According to HSE06 hybrid DFT, monoclinic YZn2Si2 [C2/m] has a calculated band gap of 0.0 eV. At the DD-RSH-CAM level, monoclinic Cs4H4TeSSe2 [Cm] shows a calculated band gap of 5.1 eV. According to HSE06 hybrid DFT, Pb2Ge3C [Cm] has a calculated band gap of 0.0 eV. According to HSE12, orthorhombic SnSiO4 [P2221] has a calculated band gap of 5.3 eV.